Calculated properties

When Tl2PuSe3 (space group C2/m) is calculated with HSE06, the calculated E_g is 0.3 eV.